{"compound": "gas-phase protolysis Ti(NH2)2CpCl + NH3 → Ti(NH2)3Cp + HCl", "method": "transition-state theory with Eckart tunneling on r2SCAN-D4//ωB97X-D3(BJ)", "remark": "the same calculation in ωB97M-V missed its lab check on rates; a lower saddle may exist", "log10 of the rate constant in cm³ molecule⁻¹ s⁻¹ (100 °C, high-pressure limit)": -26.6, "log10 of the rate constant in cm³ molecule⁻¹ s⁻¹ (200 °C, high-pressure limit)": -23.6, "log10 of the rate constant in cm³ molecule⁻¹ s⁻¹ (300 °C, high-pressure limit)": -21.6, "log10 of the rate constant in cm³ molecule⁻¹ s⁻¹ (400 °C, high-pressure limit)": -20.2}
{"compound": "gas-phase reaction W(NH2)Cl4 + NH3 → W(NH2)2Cl3 + HCl", "method": "transition-state theory with Eckart tunneling on CCSD(T)//ωB97X-D3(BJ)", "remark": "the same calculation in ωB97M-V missed its lab check on rates; strong spin-orbit coupling is left out; its basis overbinds saddles with such heavy atoms, so the barrier is probably too low", "log10 of the rate constant in cm³ molecule⁻¹ s⁻¹ (100 °C, high-pressure limit)": -17.2, "log10 of the rate constant in cm³ molecule⁻¹ s⁻¹ (200 °C, high-pressure limit)": -16.5, "log10 of the rate constant in cm³ molecule⁻¹ s⁻¹ (300 °C, high-pressure limit)": -15.9, "log10 of the rate constant in cm³ molecule⁻¹ s⁻¹ (400 °C, high-pressure limit)": -15.5}
{"compound": "gas-phase reaction Ti(OH)2F2 + H2O → Ti(OH)3F + HF", "method": "transition-state theory with Eckart tunneling on PBE0-D3(BJ)//ωB97X-D3(BJ)", "remark": "the same calculation in ωB97M-V missed its lab check on rates", "log10 of the rate constant in cm³ molecule⁻¹ s⁻¹ (100 °C, high-pressure limit)": -19.1, "log10 of the rate constant in cm³ molecule⁻¹ s⁻¹ (200 °C, high-pressure limit)": -18.1, "log10 of the rate constant in cm³ molecule⁻¹ s⁻¹ (300 °C, high-pressure limit)": -17.5, "log10 of the rate constant in cm³ molecule⁻¹ s⁻¹ (400 °C, high-pressure limit)": -17.0}
{"compound": "the gas-phase abstraction Ti(CH3)2Cp2 + NH2 → Ti(CH2)(CH3)Cp2 + NH3", "method": "transition-state theory with Eckart tunneling on r2SCAN-D4//ωB97X-D3(BJ)", "remark": "not checked against measurements", "log10 of the rate constant in cm³ molecule⁻¹ s⁻¹ (100 °C, high-pressure limit)": -12.8, "log10 of the rate constant in cm³ molecule⁻¹ s⁻¹ (200 °C, high-pressure limit)": -12.8, "log10 of the rate constant in cm³ molecule⁻¹ s⁻¹ (300 °C, high-pressure limit)": -12.8, "log10 of the rate constant in cm³ molecule⁻¹ s⁻¹ (400 °C, high-pressure limit)": -12.8}
{"compound": "the gas-phase protolysis PtF6 + CH3SH → Pt(CH3S)F5 + HF", "method": "transition-state theory with Eckart tunneling on r2SCAN-D4//ωB97X-D3(BJ)", "remark": "the same calculation in ωB97M-V missed its lab check on rates; in ωB97M-V at 300 °C it's limited by collisions, so only an upper bound; one step's saddle wasn't found in DFT; overstated, as the saddle lies below the reactants; strong spin-orbit coupling is left out", "log10 of the rate constant in cm³ molecule⁻¹ s⁻¹ (100 °C, high-pressure limit)": -9.5, "log10 of the rate constant in cm³ molecule⁻¹ s⁻¹ (200 °C, high-pressure limit)": -9.4, "log10 of the rate constant in cm³ molecule⁻¹ s⁻¹ (300 °C, high-pressure limit)": -9.4, "log10 of the rate constant in cm³ molecule⁻¹ s⁻¹ (400 °C, high-pressure limit)": -9.3}
{"compound": "gas-phase ligand exchange between Zr(N(CH3)2)4 and Si2H6 yielding ZrH(N(CH3)2)3 and CH3N(CH3)SiH2SiH3", "method": "transition-state theory with Eckart tunneling on PBE0-D3(BJ)//ωB97X-D3(BJ)", "remark": "not checked against measurements", "log10 of the rate constant in cm³ molecule⁻¹ s⁻¹ (100 °C, high-pressure limit)": -18.3, "log10 of the rate constant in cm³ molecule⁻¹ s⁻¹ (200 °C, high-pressure limit)": -17.7, "log10 of the rate constant in cm³ molecule⁻¹ s⁻¹ (300 °C, high-pressure limit)": -17.4, "log10 of the rate constant in cm³ molecule⁻¹ s⁻¹ (400 °C, high-pressure limit)": -17.0}
{"compound": "gas-phase reaction Hf(OH)Cl3 + H2O → Hf(OH)2Cl2 + HCl", "method": "transition-state theory with Eckart tunneling on r2SCAN-D4//ωB97X-D3(BJ)", "remark": "the same calculation in ωB97M-V missed its lab check on rates", "log10 of the rate constant in cm³ molecule⁻¹ s⁻¹ (100 °C, high-pressure limit)": -14.5, "log10 of the rate constant in cm³ molecule⁻¹ s⁻¹ (200 °C, high-pressure limit)": -14.1, "log10 of the rate constant in cm³ molecule⁻¹ s⁻¹ (300 °C, high-pressure limit)": -13.9, "log10 of the rate constant in cm³ molecule⁻¹ s⁻¹ (400 °C, high-pressure limit)": -13.6}
{"compound": "the gas-phase oxidative addition Rh(Me-amd)(CO)2 + HI → RhH(Me-amd)I(CO)2", "system": "Me-amd: N,N'-dimethylacetamidinate", "method": "transition-state theory with Eckart tunneling on PW6B95-D3(BJ)//ωB97X-D3(BJ)", "remark": "the same calculation in ωB97M-V missed its lab check on rates; may be far slower at low pressure", "log10 of the rate constant in cm³ molecule⁻¹ s⁻¹ (100 °C, high-pressure limit)": -16.1, "log10 of the rate constant in cm³ molecule⁻¹ s⁻¹ (200 °C, high-pressure limit)": -15.6, "log10 of the rate constant in cm³ molecule⁻¹ s⁻¹ (300 °C, high-pressure limit)": -15.3, "log10 of the rate constant in cm³ molecule⁻¹ s⁻¹ (400 °C, high-pressure limit)": -15.1}